First-principles data

With LDA on r2SCAN+rVV10 geometries, we obtain for an unsupported (101) nanosheet comprising 6 cationic layers of t-HfO2 (P42/nmc) (indexed on a 3.6 × 3.6 × 5.2 Å cell, with 2 H2O taken up on each face, doped with 2 Gd for Hf and 1 O vacancy per 45 Å² cell, dopants in the outermost cation layer at the face with the lower vacuum level before doping) (remark: not checked against measurements; includes the doped film's leaving its phase) an E_sol (from bixbyite Gd2O3, releasing m-HfO2) of -0.714 eV per Gd.